DFT results

At the MACE-MPA-0+D3(BJ) (machine-learned potential) level, ScIn₃Ga₂N₆ [No. 156] shows a formation energy per atom of -0.47 eV per atom.
According to AM05, Y₂CuGa [No. 123] (remark: doubtful: it includes the strain energy of another functional's geometry) has a formation energy per atom of -0.41 eV per atom.